Calculated properties

| Formula | Space group | Case | Method | Result |
|---|---|---|---|---|
| WTa3 | R-3m | - | DFT-PBEsol | density of electronic states g(E) within roughly 0.2 eV on either side of the Fermi level 1.032 states/eV per atom; mean carrier speed at the Fermi energy 5.847 10⁵ m/s |
| NbTa2TiC4 | P4/mmm | (110) surface plane, 11.0 Å thick film | r2SCAN+SOC | WF 3.61 eV |